Task: estimate the HISS result for La₃RuZn₂ (space group P4/mmm, #123) (under biaxial strain of -2.4% in the (001) plane, other dimensions fixed).
Answer: calculated band gap 0.00 eV

Task: estimate the DFT-LDA result for W₂O₂Cl₅F (space group C2/m, #12).
Answer: calculated band gap 0.00 eV

Experiment gives unstrained Ga2O3 (β, C2/m) a band gap of 4.8 eV (298 K).
Task: estimate the B3PW91 result for beta-gallium(III) oxide (+1.2% (100) biaxial strain).
Answer: calculated band gap 4.33 eV

Task: estimate the DFT-LDA result for Ag8TeF6 (space group R-3).
Answer: calculated band gap 0.00 eV

Q: What does HSE give for MgCd2Zn5S8 (space group P3m1) (on the lattice of MgCd2Zn5Se8)?
A: The calculated band gap is 2.34 eV.

Q: What does r²SCAN give for BeCdHgS₃ (space group Cm, #8)?
A: The calculated band gap is 1.49 eV.

As measured, unstrained CuInS2 (tetragonal, I-42d) has a band gap of 1.5 eV (direct).
Q: What does B3LYP give for roquesite (copper indium sulfide) (-2% (100) biaxial strain)?
A: The calculated band gap is 1.44 eV.

Task: estimate the DFT-LDA result for Mo₅NbRh₂ (space group P4̄m2, #115) (in the Ta₅NbRh₂ lattice).
Answer: calculated band gap 0.00 eV

Q: What does MS-B86bl give for B₃PAsSb (space group P3m1, #156)?
A: The calculated band gap is 0.63 eV.

Q: What does vdW-DF2 give for GaAl₂BN₄ (space group I4̄2m, #121) (-2% (001) biaxial strain)?
A: The calculated band gap is 3.53 eV.

Task: estimate the HSE result for CaHfO3 (space group R-3).
Answer: calculated band gap 6.76 eV

Q: What does DD-RSH-CAM give for ScAlN2 (space group R3m)?
A: The calculated band gap is 4.69 eV.

Q: What does vdW-DF3-opt1 give for BaCuGaSi₂ (space group I4̄m2, #119)?
A: The calculated band gap is 0.00 eV.

Q: What does HSE give for SrS3 (space group Aea2)?
A: The calculated band gap is 2.13 eV.

Q: What does HSE give for ordered Ga₀.₂₅Al₀.₇₅As₀.₅Sb₀.₅ (space group P3m1, #156)?
A: The calculated band gap is 0.41 eV.

Q: What does HISS+SOC give for La4CuIn3 (space group Pmm2) (-0.5% uniaxial strain along [010])?
A: The calculated band gap is 0.00 eV.

Q: What does HSE give for Hf2Zr2C (space group P-3m1)?
A: The calculated band gap is 0.00 eV.

Task: estimate the HSE result for ordered Sn₀.₂₅Si₀.₇₅ (space group R3̄m, #166).
Answer: calculated band gap 0.70 eV

Q: What does r²SCAN give for NiCu2Zn (space group Fm-3m)?
A: The calculated band gap is 0.00 eV.

Task: estimate the HSE result for Cu₃AsSe₃S (space group R3m, #160) (at 4 gigapascals).
Answer: calculated band gap 0.00 eV

Task: estimate the r²SCAN result for Au₃Ag₄ (space group Immm, #71) (uniaxially strained by +3.6% along [010]).
Answer: calculated band gap 0.00 eV

Q: What does r²SCAN give for Y2InGe (space group Amm2)?
A: The calculated band gap is 0.00 eV.

Q: What does vdW-DF2 give for Al₃B₂Sb₅ (space group R3m, #160)?
A: The calculated band gap is 0.00 eV.

Task: estimate the r²SCAN result for NbTiMn₄ (space group F4̄3m, #216) (remark: doubtful).
Answer: calculated band gap 0.00 eV

Q: What does HSE give for HfTaGaC (space group P3̄m1, #164) (-0.5% (112̄0) biaxial strain)?
A: The calculated band gap is 0.00 eV.

Task: estimate the HISS result for CuGa2AsS2 (space group I-4m2).
Answer: calculated band gap 1.69 eV

Q: What does HSEsol give for Ca₂SF₂ (space group P3̄m1, #164) (shear strain of +3% between the [0001] and [11̄00] directions)?
A: The calculated band gap is 4.64 eV.

Task: estimate the HISS result for ordered Al₀.₂₅In₀.₅Ga₀.₂₅Te₀.₅Se₀.₂₅S₀.₂₅ (space group Cm, #8).
Answer: calculated band gap 1.79 eV

Task: estimate the optB86b-vdW result for RbSrMgIn (space group F-43m) (on the lattice of BaSrMgIn).
Answer: calculated band gap 0.00 eV

Task: estimate the mBEEF result for Al₇P₂AsSb₄ (space group R3m, #160).
Answer: calculated band gap 0.91 eV

Task: estimate the GW (G₀W₀@PBEsol) result for CaAs2O6 (space group P-31m).
Answer: calculated band gap 6.22 eV

Task: estimate the HSE result for Li2AlGaI8 (space group C2) (+1.5% uniaxial strain along [001], other dimensions held).
Answer: calculated band gap 3.83 eV